Simulation summary

BaCaZnSe<sub>3</sub> in Cmcm, orthorhombic / r2SCAN + SOC / valence spin splitting: 0.00 meV / valence spin splitting coefficient α: 0.00 eV Å / conduction spin splitting: 0.00 meV / conduction spin splitting coefficient α: 0.00 eV Å
painite (CaAl<sub>9</sub>ZrO<sub>15</sub>(BO<sub>3</sub>)) / r2SCAN + SOC / valence spin splitting: 0.00 meV / valence spin splitting coefficient α: 0.00 eV Å / conduction spin splitting: 0.00 meV / conduction spin splitting coefficient α: 0.00 eV Å
CsCuO<sub>2</sub> in Cmcm, orthorhombic / r2SCAN + SOC / valence spin splitting: 0.00 meV / valence spin splitting coefficient α: 0.00 eV Å / conduction spin splitting: 0.00 meV / conduction spin splitting coefficient α: 0.00 eV Å
Cs<sub>2</sub>KGa<sub>3</sub>F<sub>12</sub> in R-3m, rhombohedral / r2SCAN + SOC / valence spin splitting: 0.00 meV / valence spin splitting coefficient α: 0.00 eV Å / conduction spin splitting: 0.00 meV / conduction spin splitting coefficient α: 0.00 eV Å
Rb<sub>2</sub>CeSc<sub>2</sub>S<sub>6</sub> in C2/m, monoclinic / r2SCAN + SOC / valence spin splitting: 0.00 meV / valence spin splitting coefficient α: 0.00 eV Å / conduction spin splitting: 0.00 meV / conduction spin splitting coefficient α: 0.00 eV Å
Nb2Te3O11 in P21212 / r2SCAN + SOC / valence spin splitting: 0.00 meV / conduction spin splitting: 6 meV / conduction spin splitting coefficient α: 0.09 eV Å
CaMgPuO6 in P-31c / r2SCAN + SOC / valence spin splitting: 0.00 meV / valence spin splitting coefficient α: 0.00 eV Å / conduction spin splitting: 0.00 meV / conduction spin splitting coefficient α: 0.00 eV Å
Rb2CdZn2S4 in C2/m / r2SCAN + SOC / valence spin splitting: 0.00 meV / valence spin splitting coefficient α: 0.00 eV Å / conduction spin splitting: 0.00 meV / conduction spin splitting coefficient α: 0.00 eV Å
C16H14N2O in P-1 / r2SCAN + SOC / valence spin splitting: 0.00 meV / valence spin splitting coefficient α: 0.00 eV Å / conduction spin splitting: 0.00 meV / conduction spin splitting coefficient α: 0.00 eV Å
NaZnPSe<sub>4</sub> in I-4, tetragonal / r2SCAN + SOC / valence spin splitting: 58 meV / conduction spin splitting: 0.00 meV
Si<sub>2</sub>C<sub>2</sub>H<sub>3</sub>Cl<sub>5</sub> in P-1, triclinic / r2SCAN + SOC / valence spin splitting: 0.00 meV / valence spin splitting coefficient α: 0.00 eV Å / conduction spin splitting: 0.00 meV / conduction spin splitting coefficient α: 0.00 eV Å
Ba<sub>2</sub>AgP in R-3m, rhombohedral / r2SCAN + SOC / valence spin splitting: 0.00 meV / valence spin splitting coefficient α: 0.00 eV Å / conduction spin splitting: 0.00 meV / conduction spin splitting coefficient α: 0.00 eV Å
C<sub>16</sub>H<sub>10</sub>Br<sub>2</sub>O<sub>3</sub> in P-1, triclinic / r2SCAN + SOC / valence spin splitting: 0.00 meV / valence spin splitting coefficient α: 0.00 eV Å / conduction spin splitting: 0.00 meV / conduction spin splitting coefficient α: 0.00 eV Å
PtGeO4 in C2/m / r2SCAN + SOC / valence spin splitting: 0.00 meV / valence spin splitting coefficient α: 0.00 eV Å / conduction spin splitting: 0.00 meV / conduction spin splitting coefficient α: 0.00 eV Å
AgTeF5 in C2/c / r2SCAN + SOC / valence spin splitting: 0.00 meV / valence spin splitting coefficient α: 0.00 eV Å / conduction spin splitting: 0.00 meV / conduction spin splitting coefficient α: 0.00 eV Å
laurionite-type Sr(OH)I / r2SCAN + SOC / valence spin splitting: 0.00 meV / valence spin splitting coefficient α: 0.00 eV Å / conduction spin splitting: 0.00 meV / conduction spin splitting coefficient α: 0.00 eV Å